Relaxed structures from a DFT study of these cases:
- a Si dangling bond (backed by three Si) with N in place of the Si near the interface of SiO2 on Si0.75Ge0.25(001) strained to Si
- a Si dangling bond (backed by three Si) near the interface of SiO2 on Si0.75Ge0.25(001) strained to Si

They can include metastable forms and reference structures, such as a clean host or a free molecule. Learned potentials proposed many of the starting structures, and made any amorphous part.

A periodic cell (Ge20H5NO69Si112, charge +1, net moment 1 μB), relaxed in HSE06:
207
Lattice="10.8886 0 0 0 10.8886 0 0.5327 0.1803 30.2467" pbc="T T T"
O 0.187 0.031 0.004
O 2.934 8.147 0.205
O 8.295 2.807 0.312
Si 1.221 1.161 0.616
Si 4.404 4.122 0.622
Si 1.722 7.089 0.586
Si 4.117 9.233 0.614
Si 7.266 1.6 0.767
Si 9.374 3.947 0.83
Si 8.918 8.861 0.893
N 7.65 7.542 1.252
Si 2.885 5.443 1.871
Si 8.274 5.905 1.89
Si 5.996 8.137 1.851
Si 0.091 8.158 1.949
Si 2.875 10.879 1.909
Si 0.082 2.678 2.075
Si 5.688 2.798 2.051
Si 8.291 10.841 2.095
Si 4.381 6.811 3.164
Si 4.212 1.411 3.282
Si 1.547 4.077 3.286
Si 7.025 4.292 3.281
Si 1.489 9.553 3.279
Si 9.678 1.31 3.427
Si 9.755 6.827 3.427
Si 6.897 9.588 3.452
Si 2.959 8.192 4.561
Si 2.9 2.766 4.693
Si 8.352 2.828 4.659
Ge 5.573 5.47 4.743
Si 8.354 8.227 4.739
Ge 5.497 0.054 4.773
Ge 0.191 5.387 4.752
Ge 0.164 10.846 4.793
Ge 1.546 1.407 6.126
Ge 6.972 1.465 6.084
Si 4.221 4.092 6.124
Si 9.685 4.06 6.144
Ge 1.609 6.851 6.056
Ge 6.984 6.862 6.136
Si 4.171 9.514 6.112
Si 9.664 9.523 6.179
Si 8.319 0.048 7.506
Si 0.145 2.734 7.539
Si 5.59 2.777 7.516
Si 8.342 5.439 7.504
Si 2.905 5.464 7.517
Si 0.181 8.171 7.491
Si 5.566 8.216 7.51
Si 2.87 10.883 7.518
Si 4.222 1.399 8.831
Si 9.697 6.812 8.836
Si 6.945 9.569 8.85
Si 9.657 1.392 8.898
Si 1.539 4.088 8.856
Si 6.981 4.099 8.873
Si 4.231 6.849 8.886
Si 1.511 9.525 8.869
Si 2.911 2.755 10.241
Si 8.327 8.184 10.179
Si 8.32 2.763 10.286
Ge 11.034 5.425 10.254
Ge 5.6 5.454 10.273
Si 2.876 8.212 10.27
Ge 5.553 10.93 10.253
Ge 11.015 10.87 10.277
Ge 1.558 1.386 11.648
Si 9.616 9.484 11.622
Ge 6.91 1.433 11.695
Si 4.24 4.082 11.668
Si 9.678 4.086 11.681
Ge 1.536 6.807 11.666
Ge 7.004 6.854 11.664
Si 4.189 9.585 11.662
Si 11.059 2.732 13.026
Si 10.951 8.122 13.003
Si 5.574 8.249 12.982
Si 8.245 10.827 12.976
Si 2.936 5.439 13.06
Si 8.353 5.449 13.079
Si 2.878 10.919 13.12
Si 5.547 2.799 13.155
Si 9.629 1.302 14.227
Si 1.44 9.451 14.305
Si 1.571 4.064 14.387
Si 4.284 6.899 14.358
Si 6.894 9.534 14.414
Si 4.192 1.433 14.548
Si 6.99 4.154 14.483
Si 9.655 6.816 14.486
Si 10.903 10.762 15.579
Si 8.389 2.662 15.672
Si 2.82 8.17 15.693
Ge 11.105 5.42 15.79
Ge 5.781 5.755 15.837
Si 8.262 8.215 15.803
Si 3.02 2.979 15.942
Ge 5.591 10.924 15.887
O 1.056 0.888 16.327
Si 10.082 3.632 16.955
Si 7.309 1.177 17.129
Si 4.209 4.611 17.07
Si 1.816 6.586 17.114
Si 3.975 9.621 17.088
Si 9.415 9.757 17.075
O 2.309 2.635 17.43
Si 0.802 2.017 17.461
Ge 6.94 7.181 17.518
O 3.032 5.619 17.625
O 8.379 10.919 17.613
H 3.038 10.555 17.767
O 5.03 3.992 18.326
H 9.626 4.034 18.295
O 6.807 2.031 18.419
O 1.09 7.217 18.421
O 9.996 8.967 18.384
Si 5.341 8.581 18.631
O 11.191 1.257 18.793
Si 6.32 3.415 19.101
O 7.552 4.476 19.141
O 9.586 6.443 19.214
Si 10.631 7.693 19.168
Si 8.016 6.02 19.408
O 5.939 9.872 19.462
O 4.749 7.561 19.773
Si 10.911 1.283 20.385
O 5.828 3.119 20.591
O 11.049 8.19 20.645
O 9.324 1.23 20.756
O 0.661 2.655 20.908
O 4.625 0.81 20.985
O 7.744 6.284 20.994
Si 5.632 10.441 20.956
O 0.684 10.82 21
O 3.245 3.01 21.234
Si 4.566 7.701 21.385
Si 4.693 2.36 21.45
Si 10.909 9.474 21.619
O 7.022 10.948 21.574
O 1.586 5.006 21.68
O 3.046 7.295 21.743
Si 1.777 3.385 21.81
O 4.932 9.232 21.783
O 9.324 9.739 21.832
Si 8.579 0.286 21.856
O 5.535 6.716 22.205
Si 7.006 6.101 22.432
Si 2.331 6.118 22.589
O 6.92 4.555 22.916
O 5.184 2.515 22.983
O 0.716 9.187 23.037
O 8.734 0.952 23.312
O 1.527 2.834 23.301
O 3.471 5.297 23.388
O 7.731 6.933 23.614
O 1.354 6.753 23.697
Si 6.15 3.475 23.857
H 1.943 3.264 24.054
Si 0.639 8.099 24.224
O 10.014 7.727 24.564
O 7.162 2.532 24.687
Si 8.062 1.19 24.753
O 5.253 4.281 24.939
Si 3.867 5.098 24.927
Si 8.572 7.185 24.969
O 7.165 10.77 25.144
O 2.638 4.206 25.532
O 1.329 8.688 25.544
O 4.035 6.524 25.655
O 9.268 1.434 25.806
O 8.704 5.774 25.779
O 7.903 8.326 25.914
O 5.393 8.834 26.03
Si 6.859 9.539 26.162
H 2.667 10.655 26.4
O 0.732 2.599 26.554
Si 4.507 7.65 26.719
Si 2.033 9.399 26.811
Si 2.018 3.527 26.866
Si 10.101 2.161 26.976
O 9.342 3.578 27.31
Si 8.995 5.175 27.255
O 3.186 8.36 27.342
O 3.195 2.634 27.505
O 6.965 10.213 27.642
O 5.391 4.169 27.703
O 5.4 6.852 27.83
O 1.673 4.734 27.871
O 10.254 6.025 27.866
O 5.407 1.481 28.024
O 0.917 9.748 27.954
O 7.67 5.45 28.145
O 10.219 1.029 28.165
Si 4.601 2.858 28.251
Si 6.077 5.484 28.377
Si 6.207 0.257 28.718
Si 0.623 5.55 28.77
Si 10.812 10.586 28.926
O 1.453 6.734 29.5
O 5.174 10.191 29.525
O 9.697 9.543 29.561
O 7.268 0.964 29.709
H 2.278 2.076 29.706
O 4.331 3.187 29.823
O 10.889 4.536 29.852
O 5.815 5.381 29.984

A periodic cell (Ge20H5NO69Si112, charge -1, net moment 1 μB), relaxed in HSE06:
207
Lattice="10.8886 0 0 0 10.8886 0 0.5327 0.1803 30.2467" pbc="T T T"
O 2.922 8.157 0.196
O 8.298 2.799 0.301
Si 1.714 7.102 0.614
Si 1.242 1.179 0.664
Si 4.413 4.139 0.657
Si 4.113 9.225 0.652
Si 7.267 1.604 0.791
Si 9.342 3.954 0.882
Si 8.923 8.895 0.883
N 7.657 7.599 1.197
Si 8.221 5.906 1.836
Si 5.994 8.143 1.818
Si 2.884 5.46 1.884
Si 2.879 10.871 1.938
Si 0.073 8.167 1.952
Si 0.07 2.681 2.091
Si 5.702 2.806 2.067
Si 8.295 10.848 2.102
Si 4.388 6.846 3.161
Si 4.218 1.417 3.297
Si 1.542 4.083 3.295
Si 7.082 4.28 3.279
Si 1.487 9.538 3.298
Si 9.716 6.802 3.391
Si 6.88 9.584 3.439
Si 9.669 1.316 3.451
Si 2.954 8.178 4.568
Si 2.899 2.771 4.691
Si 8.336 2.814 4.682
Ge 0.163 5.396 4.737
Ge 5.58 5.455 4.703
Si 8.345 8.223 4.709
Ge 5.501 0.047 4.775
Ge 0.157 10.84 4.792
Ge 1.543 1.405 6.125
Ge 6.973 1.447 6.112
Si 4.227 4.097 6.119
Si 9.677 4.056 6.147
Ge 1.591 6.848 6.063
Ge 6.976 6.856 6.119
Si 4.164 9.509 6.114
Si 9.65 9.508 6.171
Si 0.139 2.73 7.528
Si 5.58 2.772 7.506
Si 8.33 5.439 7.49
Si 2.896 5.456 7.5
Si 0.159 8.164 7.481
Si 5.563 8.205 7.494
Si 2.863 10.88 7.508
Si 8.313 10.908 7.506
Si 4.213 1.395 8.829
Si 9.679 6.809 8.837
Si 9.65 1.381 8.889
Si 1.534 4.081 8.852
Si 6.972 4.095 8.866
Si 4.222 6.843 8.875
Si 1.498 9.519 8.86
Si 6.94 9.547 8.855
Si 2.901 2.748 10.229
Ge 11.023 5.416 10.234
Si 2.867 8.208 10.247
Si 8.315 8.171 10.182
Ge 5.545 10.92 10.235
Si 8.313 2.756 10.264
Ge 5.589 5.448 10.257
Ge 11.006 10.863 10.263
Ge 1.549 1.379 11.642
Si 9.607 9.478 11.618
Ge 6.905 1.424 11.681
Si 4.231 4.076 11.66
Si 9.669 4.077 11.669
Ge 1.526 6.802 11.651
Ge 6.991 6.843 11.666
Si 4.178 9.578 11.65
Si 11.049 2.727 13.009
Si 2.925 5.435 13.04
Si 10.945 8.116 12.986
Si 5.561 8.243 12.965
Si 8.239 10.824 12.964
Si 5.539 2.789 13.135
Si 8.344 5.438 13.064
Si 2.868 10.911 13.104
Si 9.624 1.297 14.221
Si 4.271 6.897 14.345
Si 1.429 9.446 14.296
Si 1.56 4.061 14.372
Si 6.882 9.529 14.4
Si 4.183 1.426 14.535
Si 6.981 4.143 14.469
Si 9.645 6.809 14.469
Si 10.893 10.755 15.567
Si 8.376 2.654 15.66
Si 2.809 8.164 15.683
Ge 11.095 5.417 15.774
Ge 5.769 5.745 15.817
Si 8.251 8.207 15.784
Si 3.01 2.974 15.92
Ge 5.582 10.92 15.875
O 1.046 0.858 16.351
Si 10.071 3.627 16.937
Si 7.301 1.17 17.116
Si 4.199 4.604 17.05
Si 1.808 6.577 17.099
Si 3.968 9.614 17.079
Si 9.4 9.749 17.053
Si 0.793 2.019 17.447
O 2.3 2.632 17.418
Ge 6.926 7.174 17.502
O 3.023 5.61 17.622
O 8.369 10.911 17.613
H 3.039 10.542 17.778
O 5.018 3.985 18.315
H 9.624 4.022 18.285
O 6.803 2.024 18.417
O 1.083 7.205 18.416
O 9.986 8.961 18.371
Si 5.334 8.573 18.617
O 11.189 1.288 18.804
Si 6.309 3.41 19.084
O 7.539 4.474 19.146
Si 10.621 7.687 19.149
O 9.575 6.439 19.213
Si 8 6.024 19.394
O 5.933 9.862 19.464
O 4.744 7.558 19.775
Si 10.902 1.288 20.388
O 5.815 3.117 20.579
O 11.039 8.188 20.63
O 9.315 1.23 20.761
O 0.647 2.649 20.949
O 4.621 0.806 20.988
O 7.736 6.288 20.989
Si 5.626 10.434 20.951
O 0.674 10.818 20.991
O 3.236 2.999 21.243
Si 4.691 2.358 21.446
Si 4.562 7.698 21.382
Si 10.902 9.469 21.604
O 7.016 10.941 21.576
O 1.583 5.001 21.691
O 3.044 7.289 21.747
Si 1.774 3.381 21.831
O 4.923 9.23 21.785
O 9.318 9.735 21.827
Si 8.573 0.281 21.858
O 5.533 6.718 22.209
Si 7.007 6.106 22.43
Si 2.327 6.116 22.597
O 6.92 4.558 22.909
O 5.187 2.518 22.977
O 0.718 9.185 23.018
O 8.729 0.944 23.314
O 1.541 2.839 23.328
O 3.464 5.293 23.397
O 7.731 6.937 23.614
O 1.343 6.756 23.695
Si 6.151 3.48 23.853
H 1.944 3.278 24.083
Si 0.637 8.11 24.219
O 10.007 7.752 24.548
O 7.166 2.537 24.676
Si 8.067 1.195 24.761
O 5.254 4.286 24.931
Si 3.868 5.104 24.939
Si 8.572 7.199 24.974
O 7.167 10.781 25.156
O 1.335 8.706 25.526
O 2.642 4.222 25.553
O 4.043 6.541 25.638
O 9.28 1.452 25.794
O 8.72 5.793 25.778
O 7.903 8.343 25.911
O 5.395 8.84 26.022
Si 6.855 9.553 26.183
H 2.696 10.656 26.363
O 0.737 2.619 26.537
Si 4.51 7.658 26.72
Si 2.042 9.418 26.8
Si 2.017 3.542 26.894
Si 10.109 2.181 26.977
O 9.34 3.592 27.288
Si 8.999 5.191 27.265
O 3.184 8.366 27.324
O 3.194 2.645 27.519
O 5.383 4.172 27.696
O 6.946 10.221 27.655
O 5.399 6.853 27.816
O 1.653 4.74 27.892
O 10.255 6.034 27.874
O 0.927 9.79 27.92
O 5.398 1.483 28.031
O 7.658 5.458 28.122
O 10.233 1.054 28.153
Si 4.602 2.864 28.276
Si 6.069 5.483 28.385
Si 6.191 0.261 28.753
Si 0.607 5.554 28.815
Si 10.836 10.618 28.928
O 1.451 6.741 29.511
O 9.723 9.584 29.54
O 5.153 10.198 29.544
O 7.263 0.973 29.717
H 2.314 2.117 29.774
O 4.347 3.204 29.838
O 10.859 4.544 29.878
O 5.808 5.389 29.978
O 0.766 0.242 30.223
